First-principles data

According to PET-OMAD-S (machine-learned potential), Ta5AlC2 in P-6m2 has a shear modulus (Hill average) of 47.82 GPa, a Young's modulus (Hill average) of 133.0 GPa, an elastic constant C11 of 286.4 GPa, an elastic constant C12 of 193.1 GPa, an elastic constant C13 of 123.5 GPa and an elastic constant C33 of 363.6 GPa.